{"compound": "ZnCN2", "space_group": "C2", "system": "As substituting for N, 1 in 16", "method": "LDA", "remark": "doubtful: it includes the strain energy of another functional's geometry", "energy of substitution [eV]": 3.1}
{"compound": "antimony triselenide", "system": "S_Se center (site 1 of 2) in a sheet, 1 in 18", "method": "HSE06", "remark": "doubtful: it includes the strain energy of another functional's geometry", "energy of substitution [eV]": 0.0}
{"compound": "orthorhombic germanium monosulfide", "system": "Bi_Ge center, 1 in 16", "method": "r2SCAN", "remark": "doubtful: it includes the strain energy of another functional's geometry", "energy of substitution [eV]": 0.8}
{"compound": "trigonal Ge₃Zr₂TiO₉", "space_group": "P3, trigonal", "system": "B_Ge center (site 2 of 3), 1 in 9", "method": "HSE06", "energy of substitution [eV]": 0.6}